Computed values

Formula  Symmetry  System  Method  Remark  Highest phonon wavenumber at q = 0 (without LO–TO splitting) [cm-1]
Si2CN4  Aea2  +1% biaxial strain in the (001) plane  PBEsol  without LO-TO splitting  2273
TaVNi₆  Cmmm  under uniaxial strain of +3% in the [100] direction  PBEsol  without LO-TO splitting  282
α-Ti  P6₃/mmc  under uniaxial strain of +0.5% in the [11-20] direction  LDA  without LO-TO splitting  210
In₂Ga₃As₄Sb  R3m  fixed In₂Ga₃P₄Sb cell  r2SCAN  without LO-TO splitting  290